Crystal, Symmetry, System, Theory, Remark, Surface energy [J/m2]
tetragonal ordered Mg0.5Hg0.5Te, No. 122, (100) surface plane, r²SCAN, -, 0.3
tetragonal Tl2SeBr4Cl2, No. 139, (301) surface plane, r²SCAN, perhaps lowered by a distortion, 0.1
tetragonal Al2GeTe, No. 115, (001) surface plane, r²SCAN, -, 0.8
orthorhombic titanium aluminum germanide Ti2AlGe3, No. 38, (110) surface plane, r²SCAN, -, 1.4
tetragonal zirconium tin oxide Zr6Sn2O, No. 128, (110) surface plane, r²SCAN, -, 1.6
cubic barium zinc tungsten oxide Ba2ZnWO6, No. 225, (100) surface plane, r²SCAN, -, 1.2
trigonal titanium niobium aluminum carbide TiNbAlC, No. 164, (10-11) surface plane, r²SCAN, -, 2.3
orthorhombic HgGeS, No. 59, (013) surface plane, r2SCAN+rVV10, perhaps lowered by a distortion, 0.3